Simulation summary

- Cd2Sn2As2BiSb (C2), +2.4% uniaxial strain along [100]: DFT (LDA) energy relative to the unstrained cell 2.595 meV/atom, uniaxial stress, positive in tension 1.150 GPa
- BSeCl (No. 38), +2% uniaxial deformation along [010], cell otherwise fixed: r2SCAN+rVV10 energy relative to the unstrained cell 0.355 meV/atom, uniaxial stress, positive in tension 0.302 GPa
- Hg$_2$Be$_2$STe$_3$ (No. 25), biaxially strained by -3% in the (001) plane: optB86b-vdW energy relative to the unstrained cell 10.10 meV/atom, mean in-plane stress, positive in tension -2.064 GPa
- Lu2InSn3O6 (C2/m), -3% biaxial strain in the (010) plane: HSEsol+SOC (remark: doubtful) energy relative to the unstrained cell 22.60 meV/atom
- PdRb$_2$AsP (No. 11), biaxially strained by -1.2% in the (001) plane: DFT (r2SCAN) energy relative to the unstrained cell 0.791 meV/atom, mean in-plane stress, positive in tension -0.363 GPa
- stannite-type SnCdCu$_2$Te$_4$, +2.25% uniaxial deformation along [100], cell otherwise fixed: DFT (LDA) energy relative to the unstrained cell 3.036 meV/atom, uniaxial stress, positive in tension 1.606 GPa
- TaPd2 (Immm), +2.4% biaxial strain in the (001) plane: PET-OMat-S (machine-learned potential) energy relative to the unstrained cell 18.06 meV/atom, mean in-plane stress, positive in tension 7.323 GPa
- Pd$_2$NiTi$_3$Ge$_3$ (No. 38), +4.5% uniaxial deformation along [100], cell otherwise fixed: MACE-MPA-0 (machine-learned potential) energy relative to the unstrained cell 19.44 meV/atom, uniaxial stress, positive in tension 8.718 GPa
- beryllium telluride (No. 216), biaxially strained by +1.5% in the (111) plane: TM energy relative to the unstrained cell 4.353 meV/atom, mean in-plane stress, positive in tension 2.071 GPa
- BaAlGaSe4 (Ama2), +3% uniaxial strain along [001], other dimensions held: DFT (r2SCAN) energy relative to the unstrained cell 6.562 meV/atom, uniaxial stress, positive in tension 2.373 GPa
- Ga2Al3N5 (R3m), -1.2% biaxial strain in the (0001) plane: DFT (r2SCAN) energy relative to the unstrained cell 5.172 meV/atom, mean in-plane stress, positive in tension -6.251 GPa
- Rb2PdS2 (Immm), +0.5% uniaxial strain along [100]: DFT (PBEsol) energy relative to the unstrained cell 0.182 meV/atom, uniaxial stress, positive in tension 0.456 GPa